Computed values

Task: estimate the HSEsol result for monoclinic cesium hexabromotantalate(V) (CsTaBr₆) (space group C2/c).
Answer: calculated band gap 2.99 eV